Simulation summary

pristine Ru(10-10), ordered monolayer of the amine C4H11N (R-NH2 → RNH2*, R = butyl), 4.36 molecules/nm², 1 per cell by optB88-vdW on rev-vdW-DF2 geometries (remark: not checked against measurements) → per-molecule reaction energy ΔE_r (from the uncoated surface and gaseous reactant, ΔE_r < 0 favorable) -1.62 eV
pristine Ir(111), ordered monolayer of the carboxylic acid C12H22O2 (R-COOH → RCOO* + ½ H2, R = undec-10-enyl), 3.93 molecules/nm², 1 per cell by optB88-vdW on rev-vdW-DF2 geometries (remark: not checked against measurements; a thicker slab probably binds a little more strongly) → per-molecule reaction energy ΔE_r (from the uncoated surface and gaseous reactant, ΔE_r < 0 favorable) -1.98 eV
bare wurtzite ZnO(10-10), ordered monolayer of the sulfonic acid C10H5F17O3S (R-SO3H → RSO3* + H*, R = 1H,1H,2H,2H-perfluorodecyl, H* on a surface anion), 2.39 molecules per nm², 2 per cell by BEEF-vdW on rev-vdW-DF2 geometries (remark: not checked against measurements) → per-molecule reaction energy ΔE_r (from the uncoated surface and gaseous reactant, ΔE_r < 0 favorable) -3.30 eV
bare Ta(110), ordered monolayer of the carboxylic acid C13H10O2 (R-COOH → RCOO* + ½ H2, R = biphenyl-4-yl), 3.72 molecules per nm², 2 per cell by optB88-vdW on rev-vdW-DF2 geometries (remark: not checked against measurements; a carboxylate has bent over, and binds through its carbon too) → per-molecule reaction energy ΔE_r (from the uncoated surface and gaseous reactant, ΔE_r < 0 favorable) -4.26 eV
bare α-Al2O3(1-102), ordered monolayer of the alcohol C10H5F17O (R-OH → RO* + H*, R = 1H,1H,2H,2H-perfluorodecyl, H* on a surface anion), 3.08 molecules per nm², 3 per cell by optB88-vdW on rev-vdW-DF2 geometries (remark: not checked against measurements) → per-molecule reaction energy ΔE_r (from the uncoated surface and gaseous reactant, ΔE_r < 0 favorable) -2.98 eV
pristine Ni(111), ordered monolayer of the sulfonic acid C8H18O3S (R-SO3H → RSO3* + ½ H2, R = octyl), 3.21 molecules/nm², 1 per cell by optB88-vdW on rev-vdW-DF2 geometries (remark: not checked against measurements) → per-molecule reaction energy ΔE_r (from the uncoated surface and gaseous reactant, ΔE_r < 0 favorable) -2.05 eV
pristine Al(111), ordered monolayer of the phosphonic acid C6H7O3P (R-PO(OH)2 → RPO3H* + ½ H2, R = phenyl), 4.84 molecules/nm², 2 per cell by BEEF-vdW on rev-vdW-DF2 geometries (remark: not checked against measurements; a thicker slab binds a little more weakly) → per-molecule reaction energy ΔE_r (from the uncoated surface and gaseous reactant, ΔE_r < 0 favorable) -2.26 eV
bare Cu(100), ordered monolayer of the carboxylic acid C8H8O2 (R-COOH → RCOO* + ½ H2, R = benzyl), 5.26 molecules per nm², 2 per cell by r2SCAN+rVV10 on rev-vdW-DF2 geometries (remark: not checked against measurements) → per-molecule reaction energy ΔE_r (from the uncoated surface and gaseous reactant, ΔE_r < 0 favorable) -1.47 eV, bare-substrate work function 4.66 eV
bare NiAl(110), ordered monolayer of the sulfonic acid C18H38O3S (R-SO3H → RSO3* + ½ H2, R = octadecyl), 4.33 molecules per nm², 1 per cell by r2SCAN+rVV10 on rev-vdW-DF2 geometries (remark: not checked against measurements) → per-molecule reaction energy ΔE_r (from the uncoated surface and gaseous reactant, ΔE_r < 0 favorable) -3.28 eV, bare-substrate work function 4.90 eV
bare GaN(10-10) surface, ordered monolayer of the alcohol C8H18O (R-OH → RO* + H*, R = octyl, H* on a surface anion), 3.04 molecules/nm², 1 per cell by r2SCAN+rVV10 on rev-vdW-DF2 geometries (remark: not checked against measurements) → per-molecule reaction energy ΔE_r (from the uncoated surface and gaseous reactant, ΔE_r < 0 favorable) -3.22 eV
hexagonal La2O3, clean (0001) surface, ordered monolayer of the carboxylic acid C11H5F17O2 (R-COOH → RCOO* + H*, R = 1H,1H,2H,2H-perfluorodecyl, H* on a surface anion), 3.74 molecules/nm², 2 per cell by rev-vdW-DF2 (remark: not checked against measurements; includes a rearrangement of the surface) → per-molecule reaction energy ΔE_r (from the uncoated surface and gaseous reactant, ΔE_r < 0 favorable) -2.62 eV, reaction energy per unit area relative to the uncoated surface and gas-phase molecules (negative = favorable) -9.8 eV/nm²
bare tetragonal SrTiO3(001), SrO-ended, ordered monolayer of the carboxylic acid C5H10O2 (R-COOH → RCOO* + H*, R = butyl, H* on a surface anion), 4.95 molecules/nm², 3 per cell by r2SCAN+rVV10 on rev-vdW-DF2 geometries (remark: not checked against measurements) → per-molecule reaction energy ΔE_r (from the uncoated surface and gaseous reactant, ΔE_r < 0 favorable) -2.41 eV
bare RuO2(110), ordered monolayer of the sulfonic acid C4H10O3S (R-SO3H → RSO3* + H*, R = butyl, H* on a surface anion), 2.55 molecules per nm², 1 per cell by rev-vdW-DF2 (remark: not checked against measurements; r2SCAN+rVV10's magnetism here may be an artefact; without spin, though the layer may be magnetic) → per-molecule reaction energy ΔE_r (from the uncoated surface and gaseous reactant, ΔE_r < 0 favorable) -3.37 eV, reaction energy per unit area relative to the uncoated surface and gas-phase molecules (negative = favorable) -8.6 eV/nm²
unmodified HfO2(001) in the monoclinic phase, ordered monolayer of the carboxylic acid C7HF5O2 (R-COOH → RCOO* + H*, R = pentafluorophenyl, H* on a surface anion), 3.79 molecules/nm², 2 per cell by rev-vdW-DF2 (remark: not checked against measurements; the surface may rebuild to a lower form; includes a rearrangement of the surface) → per-molecule reaction energy ΔE_r (from the uncoated surface and gaseous reactant, ΔE_r < 0 favorable) -2.80 eV, reaction energy per unit area relative to the uncoated surface and gas-phase molecules (negative = favorable) -10.6 eV/nm²
pristine Ag(111), ordered monolayer of the thiol C12H23F3S (R-SH → RS* + ½ H2, R = 12,12,12-trifluorododecyl), 3.97 molecules/nm², 2 per cell by r2SCAN+rVV10 on rev-vdW-DF2 geometries (remark: not checked against measurements; without the metal adatoms that real thiolates bind) → per-molecule reaction energy ΔE_r (from the uncoated surface and gaseous reactant, ΔE_r < 0 favorable) -1.89 eV
bare AlN(10-10) surface, ordered monolayer of the thiol C11H24S (R-SH → RS* + H*, R = undecyl, H* on a surface anion), 4.32 molecules/nm², 2 per cell by rev-vdW-DF2 (remark: not checked against measurements) → per-molecule reaction energy ΔE_r (from the uncoated surface and gaseous reactant, ΔE_r < 0 favorable) -3.81 eV, reaction energy per unit area relative to the uncoated surface and gas-phase molecules (negative = favorable) -16.4 eV/nm²